Q: What does rev-vdW-DF2 give for Na2S (space group P42/mnm, #136)?
A: The calculated smallest direct gap is 1.776 eV.

As measured, Al0.5In0.5N (alloy, wurtzite, P63mc) has an optical gap of 2.56 eV (film, sputtered on sapphire, degenerate n-type 10^20-10^21 cm-3, Burstein-Moss shifted).
Task: estimate the DFT (PBE) result for InAlN2 (space group P3m1) (+3% uniaxial strain along [0001]).
Answer: calculated smallest direct gap 0.382 eV

Task: estimate the PW91 result for LaO3Y (space group P3m1, #156) (10 GPa).
Answer: calculated smallest direct gap 4.423 eV

Task: estimate the HSE06 hybrid DFT result for ordered Sc0.5Al0.5N (space group P3m1, #156) (9 GPa).
Answer: calculated smallest direct gap 4.592 eV